Computed values

Q: What does HISS give for AgZnAsO4 [I-4, tetragonal] (under biaxial strain of +1.5% in the (001) plane)?
A: The computed min. direct gap is 4.428 eV.

Q: What does GFN1-xTB (tight binding) give for B4P2AsSb [Pmm2, orthorhombic] (pressurized to 15 GPa)?
A: The V/N is 12 Å³ per atom.